Computed values

[LAK on r2SCAN geometries] amorphous indium gallium oxide with an atomic In:Ga ratio of 1:5, In atom (with a share of the trapped electrons; neighbours O at 2.19, 2.24, 2.25 and 2.55 Å; nearest metal Ga at 2.64 Å; 3.01 Å from the defect) at interstitial H (charge -1; as a hydroxyl; nearest metals Ga at 2.5 Å, In at 2.5 Å, Ga at 2.5 Å, Ga at 2.8 Å and In at 2.9 Å) (remark: such values missed their lab check, which had only other elements; a learned potential made the glass; metals trap two of the electrons, and in HSE06 such forms are almost never as stable as charge +1; the sign means little, as η is near 1): QCC C_Q for In-115 = -372 MHz, electric field gradient asymmetry parameter = 0.99
[r2SCAN] amorphous indium gallium zinc oxide with an atomic ratio of In:Ga:Zn = 3:1:1, In atom (bonded to 6 O; to 5 O without the defect; 3.44 Å from the defect) at an O vacancy (charge 0; the missing O was bonded to 2 In and 1 Zn; nearest metals In at 1.7 Å, Zn at 1.8 Å, In at 1.9 Å, In at 3.3 Å and Zn at 3.3 Å) (remark: such values missed their lab check, which had only other elements; a learned potential made the glass; it may ionize in a larger cell; includes a lasting rearrangement of the glass; the sign means little, as η is near 1): QCC C_Q for In-115 = 189 MHz, electric field gradient asymmetry parameter = 0.98
[LAK on r2SCAN geometries] amorphous indium gallium zinc oxide with an atomic ratio of In:Ga:Zn = 3:1:2, In atom (bonded to 4 O at 1.99 to 2.17 Å), defect-free quenched configuration #4 (remark: such values missed their lab check, which had only other elements; a learned potential made the glass): QCC C_Q for In-115 = -353 MHz
[HSE06 on r2SCAN geometries] amorphous In-Ga-Zn oxide (In:Ga:Zn = 4:1:1), In atom (bonded to 5 O; 3.88 Å from the defect) at interstitial H (charge -1; as a hydroxyl; nearest metals In at 2.4 Å, In at 2.4 Å, In at 2.5 Å, In at 2.9 Å and Ga at 3.0 Å) (remark: such values missed their lab check, which had only other elements; a learned potential made the glass; metals trap two of the electrons, and in HSE06 such forms are almost never as stable as charge +1; includes a lasting rearrangement of the glass): QCC C_Q for In-115 = 140 MHz
[LAK on r2SCAN geometries] amorphous In-Ga-Zn oxide (In:Ga:Zn = 4:2:3), In atom (bonded to 6 O at 2.11 to 2.42 Å), defect-free, quenched sample 4 (remark: such values missed their lab check, which had only other elements; a learned potential made the glass): QCC C_Q for In-115 = 261 MHz
[r2SCAN with semicore states] amorphous indium gallium oxide with an atomic In:Ga ratio of 1:1, In atom (bonded to 6 O at 2.10 to 2.36 Å) (the higher in coupling of 2 such), defect-free quenched configuration #3 (remark: such values missed their lab check, which had only other elements; a learned potential made the glass): QCC C_Q for In-115 = 170 MHz
[LAK on r2SCAN geometries] amorphous indium gallium zinc oxide with an atomic ratio of In:Ga:Zn = 10:1:1, In atom (bonded to 6 O; to 5 O without the defect; 2.90 Å from the defect) at interstitial H (charge +1; as a hydroxyl; nearest metals In at 2.5 Å, In at 2.6 Å, In at 2.8 Å, In at 2.9 Å and In at 2.9 Å) (remark: such values missed their lab check, which had only other elements; a learned potential made the glass; the structure isn't a minimum in HSE06; includes a lasting rearrangement of the glass): QCC C_Q for In-115 = -380 MHz
[HSE06 on r2SCAN geometries] amorphous indium gallium zinc oxide with an atomic ratio of In:Ga:Zn = 2:2:1, In atom (bonded to 6 O; 2.65 Å from the defect) at interstitial H (charge +1; as a hydroxyl; nearest metals Zn at 2.4 Å, In at 2.6 Å, In at 2.7 Å, Zn at 2.8 Å and Ga at 2.9 Å) (remark: such values missed their lab check, which had only other elements; a learned potential made the glass): QCC C_Q for In-115 = -259 MHz